Calculated properties

We ran r2SCAN+rVV10 on PbWS2Se2 (P-3m1) and found that its formation energy is -0.2 eV/atom.
We ran PET-OMat-S (machine-learned potential) on La3LuCu4Sn2 (Amm2) and found that its bulk modulus is 61 GPa.